Computed values

Crystal  Symmetry  System  Method  Result
BaCoP2Rh  I-4m2  in the unit cell of BaRhCoAs2  hybrid DFT (HSE06)  electronic DOS in a window of about ±0.2 eV centered on the Fermi energy 0.375 states/eV per atom; spin polarization near the Fermi level 37.76 %; largest atomic spin magnetic moment 1.398 μ_B
Sb2S5  Fdd2  -  BLYP  mean atomic volume 41.3 Å³/atom